Computed values

When scission of surface-bound CH₃C into surface-bound CH₃ and a carbon adatom on the Al termination of RuAl(100) is calculated with r2SCAN+rVV10//rev-vdW-DF2 (remark: not checked against measurements), the ΔE of reaction with adsorbates at infinite separation is 0.00 eV.
When the Σ73 (11 5 0)[001] symmetric tilt grain boundary in bcc Mo is calculated with r²SCAN, the largest cavity radius, center to nearest nucleus is 2.16 Å.
When an Al dopant on a La site in hexagonal lanthanum(III) oxide (charge -1, spin 1/2, about Cs symmetry, nucleus: La with 7 O at 2.34 to 2.88 Å, 3.74 Å from the atom with the most spin) is calculated with HSE (remark: the cell is far too small for this state), the Voronoi spin population of the atom is 0.106 electrons, the net s-electron spin within the atom's projector augmented-wave sphere is 0.001 electrons, the local p-channel spin population (PAW-sphere projection) is 0.004 electrons, the d-projected spin magnetization within the atom's PAW sphere is 0.045 electrons and the f-orbital spin population in the atom's PAW sphere is 0.009 electrons.
We ran r2SCAN+rVV10 on rev-vdW-DF2 geometries on an ordered monolayer of the phosphonic acid C6H7O3P (R-PO(OH)2 → RPO3H* + ½ H2, R = phenyl) on clean Ta(110) (grafting density 5.21 molecules/nm², 2 per simulation cell) (remark: not checked against measurements; a proton has passed between the heads, so the equation gives their average form) and found that its reaction energy per molecule relative to the uncoated surface and gas-phase molecules (negative = favorable) is -3.39 eV.
When the complex formed by a Li dopant on a Zn site and an interstitial H atom in indium gallium zinc oxide (InGaZnO₄) (#10) (Ga and Zn ordered in rows, charge +1, spin 1/2, about C1 symmetry, nucleus: Zn with 4 O at 1.93 to 1.98 Å, 2.53 Å from the atom with the most spin) is calculated with r2SCAN on HSE06 geometries (remark: the isotropic part lacks core polarization), the isotropic hyperfine coupling constant of ⁶⁷Zn is -16.8 MHz and the axial hyperfine parameter b(⁶⁷Zn) (where A∥ = a + 2b) is 3.19 MHz.
We ran HSE on Cu on Si's site in alpha-quartz SiO2 (P3221) (charge 0, spin 3/2, about C2 symmetry, nucleus: O with 1 Si at 1.63 Å and 1 Cu at 1.79 Å, 1.79 Å from the atom with the most spin, mean of 2 alike) and found that its principal component of A(¹⁷O) with the smallest absolute value is 2.89 MHz, its ¹⁷O A-tensor eigenvalue of intermediate magnitude is -5.24 MHz, its ¹⁷O A-tensor eigenvalue of largest magnitude is -50.7 MHz and its core correction A_1c to the ¹⁷O Fermi-contact hyperfine coupling is 19.9 MHz.
When an isolated pair of neutral Ti and Re atoms (lowest electronic state found, relative to the separate atoms) is calculated with scalar-relativistic LDA (remark: not checked against measurements; lacks spin-orbit coupling, which matters here), the pair interaction energy at an interatomic distance of 1.6 Å is -3.158 eV, the pair interaction energy at an interatomic distance of 1.8 Å is -5.800 eV and the pair interaction energy at an interatomic distance of 2 Å is -5.971 eV.
When the reaction Mo(C6H6)2 → Mo(C6H6)* + C6H6 on amorphous HfO2 with 6.7 OH per nm² (1.19 nm² cell, gas at 10 Pa) is calculated with transition-state theory on rev-vdW-DF2//r2SCAN+rVV10 (remark: this method missed its lab check on sticking probabilities; a lower path may exist; a structure isn't fully relaxed; one patch of a glass that a learned potential made; the saddle covers only part of the step; the saddle may be that of another motion), the log10 of the reactive sticking coefficient at 250 °C is -11.0.